Simulation summary

r2SCAN-D4//ωB97X-D3(BJ) predicts that gas-phase dissociative electron ionization of the CoCl₂–tetrahydrofuran adduct, e⁻ + CoCl₂(thf) → CoCl(thf)⁺ + Cl + 2 e⁻ (thf: tetrahydrofuran) (remark: not checked against measurements) has a thermochemical threshold energy at 0 K of 10.78 eV.
r2SCAN+rVV10 predicts that the etch step Cl2(g) → Cl (on a further Si) + Cl (on a further Si), with the surface's Si-Si and Si-Si parted, and Si-F formed (the first reaction of Cl2 near the Si-Si back bond of (*Si)SiF3; once the site has reacted with 2 F2) on F-terminated Si(111) (one F per surface Si atom) (lateral cell size: 1.15 nm²) (remark: this method missed its lab check on barriers; a ligand bridges two atoms, which the equation doesn't show; an adsorbed atom starts beneath the surface; another bond may react more easily) has a reverse barrier of 1.46 eV.
HSE06 hybrid DFT predicts that interstitial O near the interface of amorphous HfO2 on amorphous In3GaZn2O8 (1.4 Å into the amorphous HfO2 from interface 2, bonded to 2 Hf + 1 O at charge 0, bonded to 2 Hf + 1 Zn at charge -2) (remark: one site in one model; the defect moves or rebonds away from this site) has a net spin moment (charge state -1) of 1 μB, a length of the O atom's shortest bond, to Zn (charge state -1) of 2.116 Å, an intrinsic atomic orbital (IAO) charge of the O atom (charge state -1) of -0.67 e and a largest Hirshfeld spin of one atom, on O (charge state -1) of 0.56 μB.
r2SCAN ΔSCF on r2SCAN+rVV10 geometries predicts that a surface Al atom (bonded to 3 O, and to C of the adsorbate; 0.1 Å below the adsorbate-free surface's top heavy atom) beside reacted InMe3 (split into C2H6In (on O) and CH3 (on Al)) on bare, unpassivated amorphous Al₂O₃ (surface coverage 0.90 nm⁻²) (remark: its lab check passed, but had no case like this; one small patch, and a learned potential made the glass; other products may be lower) has a core-level Al 2p3/2 binding-energy shift (relative to the substrate's own line) of -0.94 eV, an initial-state part of the Al 2p3/2 shift (relative to the substrate's own line) of -1.03 eV and a final-state (screening) part of the Al 2p3/2 shift (relative to the substrate's own line) of 0.09 eV.
HSE06-D3(BJ)//r2SCAN+rVV10 predicts that the reaction O-H* + Zr(NMe2)4 → O-Zr(NMe2)3* + HNMe2 (first ligand exchange) on hydroxylated monoclinic HfO2(-111), with 2.3 terminal OH, 2.3 bridging OH and 2.3 H2O per nm² (1.31 nm² cell) (remark: not checked against measurements; other bonds change too) has an adsorption energy before reaction (negative if bound) of -1.63 eV, a reaction energy (from the separated reactants to the separated products) of -2.04 eV and a reaction energy (from the separated reactants to the adsorbed products, before desorption) of -1.79 eV.
optB88-vdW//rev-vdW-DF2 gives the reaction Mo(CH2CHCH2)Cp(CO)2* → Mo(cyclo[CCHCHCHCH])(CH2CHCH2)(CO)2* + H* on Mo(110) precovered with 11.4 O per nm² (1.75 nm² cell) (remark: the same calculation in rev-vdW-DF2 missed its lab check on clean surfaces' barriers; the layer has a lower arrangement that the search missed; the layer rearranges into a higher form than its reference, and a lower one may exist) an energy of the transition state relative to the gas-phase reactant of 0.48 eV.
r2SCAN meta-GGA predicts that an In atom (neighbours O at 2.05, 2.06, 2.10, 2.27 and 2.30 Å; nearest metal Ga at 2.90 Å; 3.81 Å from the defect) at an O vacancy (charge +1; the missing O was bonded to 1 In and 2 Ga; nearest metals Ga at 1.6 Å, In at 2.1 Å, Ga at 2.8 Å, In at 3.4 Å and Ga at 3.5 Å) in indium gallium oxide (amorphous, 1 In per 1 Ga) (remark: not checked against measurements; a learned potential made the glass; this method's Ga and In couplings were 30 to 70% too small in two measured radicals; the isotropic part lacks core polarization) has an isotropic ¹¹⁵In hyperfine coupling of 110 MHz, a principal ¹¹⁵In hyperfine value (smallest in size) of 108 MHz, a principal ¹¹⁵In hyperfine value (middle in size) of 109 MHz and a principal ¹¹⁵In hyperfine value (largest in size) of 114 MHz.
LAK on r2SCAN geometries predicts that an O atom (bonded to 4 In; 3.55 Å from the defect) at an O vacancy with one H 2.3 Å away (charge -1; as H on metal; the missing O was bonded to 1 In and 2 Ga; the metals nearest to the vacant site are Ga at 1.7 Å, In at 1.7 Å, Ga at 2.2 Å, Zn at 3.2 Å and In at 3.2 Å) in amorphous 2:1:1 indium-gallium-zinc oxide (remark: such values missed their lab check; a learned potential made the glass; it may ionize in a larger cell; metals trap two of the electrons, and in HSE06 such forms are almost never as stable as charge +1) has a quadrupole coupling C_Q of ¹⁷O of -2.36 MHz.
HSE06 on r2SCAN geometries gives BN in the cubic F-43m structure with 3.12% of the B atoms replaced by C (2.7×10²¹ cm⁻³) (periodic dopant array, charge state q = 0, cell fixed to the undoped r2SCAN lattice, local symmetry 3m, no SOC) (remark: not checked against measurements) a magnetic moment per dopant of 1 μB, a magnetic moment on C of 0.44 μB and a magnetic moment on C's neighbors of 0.13 μB.
ωB97M-V/SMD//B3LYP-D4 with no outer waters gives aqueous [Ge(C4H4O5)(OH)3]⁻ (trigonal bipyramidal, singlet, ligand bound by 1 alcohol O and 1 carboxyl O, protonated at carboxyl O; ligand, in any protonation state: L-malate) a Wiberg bond order from Ge to the ligand's alcohol O of 0.62, a Wiberg bond order from Ge to the ligand's carboxyl O of 0.42, a lowest Wiberg bond order from Ge to hydroxide of 0.65 and a highest Wiberg bond order from Ge to hydroxide of 0.72.
HSE06 hybrid DFT gives interstitial H in amorphous In-W-Zn oxide (In:W:Zn = 3:1:2) (155-atom sample no. 3, Fermi level at the conduction band minimum, against ½H2) (remark: a learned potential made the glass; not checked against measurements; includes a lasting rearrangement of the glass) a formation energy at the most stable site (charge -1, as a hydroxyl beside two trapped electrons) of -0.55 eV.
PBE0-D3(BJ)/SMD//B3LYP-D4 predicts that the cleavage by two HF of the Si–O bond of Si(NH₂)(OH)₂–OSiH₃, a silicon oxynitride cluster, in aqueous medium (3 more waters included explicitly, 1 mol dm⁻³ etchant with its components already associated, proceeds associatively, not by the lowest path found) (remark: this method missed its lab check) has a Gibbs energy barrier at 25 °C (largest rise from the reactants or any minimum reached first) of 48.1 kJ/mol.
LAK ΔSCF on r2SCAN geometries predicts that a Ga atom (neighbours O at 1.90, 1.95, 1.95 and 2.04 Å; H at 1.70 Å; nearest metal Zn at 2.84 Å; 1.7 Å from the defect) at an O vacancy holding one H (charge +1; as H on metal; the missing O was bonded to 1 In, 1 Ga and 1 Zn; nearest metals Ga at 2.1 Å, Zn at 2.1 Å, In at 2.7 Å, Ga at 2.7 Å and Zn at 3.1 Å) in amorphous In-Ga-Zn oxide (In:Ga:Zn = 1:4:1) (remark: not checked against measurements; a learned potential made the glass; without the cell's charged background, about 0.2 eV higher per unit of positive charge) has a core-level Ga 2p binding-energy shift (relative to its element's mean in the defect-free film) of -0.02 eV.
HSE06 hybrid DFT predicts that Mg on In's site next to interstitial H in zinc-blende InP in F-43m (in its lowest form at each charge) has a relaxation volume (charge 0) of 8.8 Å³, a slope of the formation energy with tensile biaxial strain in the (001) plane (charge 0) of -35 meV/%, a slope of the formation energy with tensile strain under uniaxial stress along [110] (charge 0, minimum over orientations) of -20 meV/% and a slope of the formation energy with tensile strain under uniaxial stress along [110] (charge 0, maximum over orientations) of -15 meV/%.
r2SCAN molecular dynamics predicts that the recoil ejection of V from the surface of bare (100)-oriented VN surface (PKA: V with 5 V–N bonds to the surface, depth from topmost atom: 0.33 Å, E_PKA = 8.125 eV, direction: outward normal, cell: 0.67 nm², temperature: 0 K, one trajectory) has a kinetic energy of the V along the normal (at 9.58 fs) of 7.35 eV, a kinetic energy of the V along the normal (at 20.09 fs) of 6.38 eV, a kinetic energy of the V along the normal (at 29.65 fs) of 4.98 eV, a kinetic energy of the V along the normal (at 43.39 fs) of 3.00 eV, a kinetic energy of the V along the normal (at 60.09 fs) of 1.74 eV and a kinetic energy of the V along the normal (at 82.55 fs) of 1.09 eV.
HSE06 hybrid DFT predicts that P on N's site next to interstitial F in wurtzite GaN in P63mc (net spin 1 μB at charge +2 and 0 μB at charge +1, in a metastable form at charge +1) (remark: it has rearranged away from the named sites; one charge is never the lowest (negative U)) has a mass-weighted displacement ΔQ between the charge states (+2/+1) of 2.97 amu^½ Å and a largest displacement of an atom between the charge states (+2/+1) of 0.37 Å.
BEEF-vdW on rescaled rev-vdW-DF2 geometries gives inward diffusion of F at the Sc-terminated ScSi(010) surface (axes c < a < b, the most weakly bound atom of an adsorbed layer of 10.3 F atoms/nm² (6 per cell), with the others left on the surface, from its most stable site on the surface to that up to 2.15 Å deep) (remark: not checked against measurements; the saddle leads to a state with another adatom moved) an overall barrier (without zero-point energy) of 1.03 eV.
r2SCAN+rVV10 predicts that the reaction Si-N + HCl → Si-Cl + H-N of one molecule with one Si-N bond in amorphous silicon nitride with excess silicon and 13 at.% incorporated H (SiN:H, simulated as Si₅₂N₅₆H₁₆) (product structure, from one representative bond of length 1.71 Å between the attacked Si (bound to 4 N) and the departing N (bound to 3 Si, at 105° and 117° to the bond)) (remark: the glass is a bond-switching model; the attacked bond doesn't fully break) has a distance from the attacked Si to the leaving N of 1.84 Å, a distance from the attacked Si to the molecule's Cl of 2.27 Å, a distance from the molecule's Cl to the transferred H of 2.63 Å and a distance from the leaving N to the transferred H of 1.04 Å.
r2SCAN on r2SCAN+rVV10 geometries gives reacted BuPO3H2 (split into C4H10O3P (on Ti) and H (on Ti)) on clean (100)-oriented TiN surface (surface coverage 0.56 nm⁻²) (remark: other products may be lower) a work function with the adsorbate of 3.16 eV.
r2SCAN meta-GGA gives an added Be atom in a-W₂C (geometry-optimized from the largest cavities, site average) (remark: not checked against measurements; a learned potential made the glass; the glass settled further at some sites) a solution energy (against bulk Be) of -0.29 eV.
binary-encounter-Bethe (BEB) theory on G0W0 levels//ωB97X-D3(BJ) gives gaseous Zr(SH)2 (name: bis(sulfanyl)zirconium) (remark: not checked against measurements; a ground state's spin is unsure) a total electron-impact ionization cross section at 50 eV of 14.9 Å², a total electron-impact ionization cross section at 70 eV of 14.8 Å², a total electron-impact ionization cross section at 100 eV of 13.7 Å², a total electron-impact ionization cross section at 200 eV of 10.1 Å², a total electron-impact ionization cross section at 500 eV of 5.66 Å² and a total electron-impact ionization cross section at 1000 eV of 3.36 Å².
binary-encounter-Bethe (BEB) theory on G0W0 levels//ωB97X-D3(BJ) predicts that gaseous MoO2ClBr (name: bromochlorodioxomolybdenum) (remark: not checked against measurements) has a total electron-impact ionization cross section at 12 eV of 0.0820 Å², a total electron-impact ionization cross section at 15 eV of 1.49 Å², a total electron-impact ionization cross section at 20 eV of 4.80 Å², a total electron-impact ionization cross section at 30 eV of 9.23 Å², a total electron-impact ionization cross section at 50 eV of 13.0 Å² and a total electron-impact ionization cross section at 70 eV of 14.0 Å².
DD-r2SCAN predicts that a Sn_Zn-F_O pair in ZnO (most stable configuration of each charge state) (remark: the pair may not be bound; its two charges lie on unlike sites or axes; not checked against measurements) has a transition level above valence band (+3/+1) of 1.86 eV, a pressure coefficient of the transition level's height above the valence band (+3/+1) of -34 meV/GPa and a pressure coefficient of the transition level's depth below the conduction band (+3/+1) of 50 meV/GPa.
ωB97M-V/SMD//B3LYP-D4 predicts that aqueous Al-N scission with HF₂⁻ as the etching species (AlF₂(H₂O)-NHAl(OH)₂(H₂O) cluster for AlN) (3 additional explicit H₂O, etchant at 1 mol L⁻¹, path starting with binding of the new group at the metal center) (remark: this method missed its lab check; the change with temperature is unreliable; the metal has fewer neighbors than in many solids, so may react far more easily than its film; the metal may hold too few waters; ωB97M-V's barriers on metals are below measured ones; forms with a further bridge, which can be much lower, were left out) has a Gibbs energy barrier at 80 °C (largest rise from the reactants or any minimum reached first) of 35.0 kJ/mol and a log10 of the Eyring rate per bond in s⁻¹ (80 °C, 1 mol/L of etchant) of 7.7.
RPBE at r2SCAN's lattice gives Si on Hf's site next to a vacancy of Hf in HfZrO4 in Pc (polar orthorhombic phase, Hf and Zr in alternate (001) planes, charge -4, C1 symmetry, local vibrational mode: the 3rd highest of 3, mainly a stretch of O-Si) (remark: its lab check passed, but had no case like this; may lie within the host's longitudinal optical band) a harmonic wavenumber of 799 cm-1.
HSE06 hybrid DFT predicts that C interstitial near the interface of SiO₂ on both c-plane faces of 4H-SiC (model no. 3) (0.6 Å into the amorphous SiO2 from interface 2, the C face, (000-1), of 4H-SiC against SiO2, bonded to 1 C + 1 O at charge +2, bonded to 1 C + 1 H + 2 Si at charge -2) (remark: one site in one model; includes a wider rearrangement of the stack; the defect moves or rebonds away from this site; not converged with the cell's size; this method missed its lab check) has a transition level above valence band of amorphous SiO2 (+1/0) of 3.48 eV and a transition level below conduction band of amorphous SiO2 (+1/0) of 4.00 eV.
r2SCAN with HSE06 band edges predicts that Na_Si in hafnon (HfSiO₄) (remark: the host's gap may be too narrow; the carriers probably lie mostly on the host's atoms) has a transition level above valence band (+3/+2) of 0.88 eV, a transition level below conduction band (+3/+2) of 6.37 eV, a transition level above valence band (+2/+1) of 1.24 eV, a transition level below conduction band (+2/+1) of 6.00 eV, a transition level above valence band (+1/0) of 1.73 eV and a transition level below conduction band (+1/0) of 5.51 eV.
transition-state theory on HSE06-D3(BJ)//r2SCAN+rVV10 predicts that the etch step (*Ge)SiI3 + HF(g) → *GeH + SiI3F(g) (HF breaking the last Si-Ge back bond) on Ge(111), with one H on each top Ge atom (1.25 nm² cell) (remark: r2SCAN+rVV10 missed its lab check on barriers; a lower path may exist) has a log10 of the rate of crossing the barrier in s⁻¹ (from the gas at 1 Torr, per free site, 25 °C) of -28.1, a log10 of the rate of crossing the barrier in s⁻¹ (from the gas at 1 Torr, per free site, 250 °C) of -14.8, a log10 of the rate of crossing the barrier in s⁻¹ (from the gas at 1 Torr, per free site, 600 °C) of -7.6, a log10 of the rate constant of crossing the barrier in s⁻¹ (from the adsorbed state, 25 °C) of -22.5 and a log10 of the rate constant of crossing the barrier in s⁻¹ (from the adsorbed state, 250 °C) of -7.9.
ωB97M-V//ωB97X-D3(BJ) predicts that the gas-phase dissociative ionization e⁻ + YCl2(NMe2) → YCl2⁺ + NMe2 + 2 e⁻ (remark: not checked against measurements) has a thermochemical threshold energy at 0 K of 10.37 eV.
r2SCAN+rVV10 on rev-vdW-DF2 geometries gives an ordered monolayer of the carboxylic acid C8H8O2 (R-COOH → RCOO* + H*, R = benzyl, H* on a surface anion) on unpassivated (110) face of rutile-structured SnO₂ (coverage 4.66 molecules nm⁻², 2 per surface cell) (remark: not checked against measurements; sensitive to the slab's thickness; not every molecule is bonded to the surface; protons moved, so the layer isn't quite the equation's product) a reaction energy per molecule (from the uncoated surface and the gas, negative if favourable) of -2.41 eV.
DFT-LDA gives beryllium-doped wurtzite ZnO (8.33% of cation sites) ((0001) thin film, +3% epitaxial strain, one Zn₄₄Be₄O₄₈ SQS supercell, lowest unconstrained path found for ferroelectric switching of 48 f.u.) (remark: not checked against measurements) a switching barrier of 50.2 meV per formula unit.
DFT (PBEsol) gives randomly distributed substitutional Cl on Al sites in Al₃Sc in Pm3̄m (concentration 4% on the aluminum sublattice, 2.9 per 100 sites overall) a typical distance from Cl to the nearest Cl of 4.38 Å, a typical distance from Cl to the nearest Sc of 2.68 Å, a typical distance from Cl to the nearest Al of 2.54 Å, a typical distance from Sc to the nearest Sc of 4.06 Å, a typical distance from Sc to the nearest Al of 2.86 Å and a typical distance from Al to the nearest Al of 2.84 Å.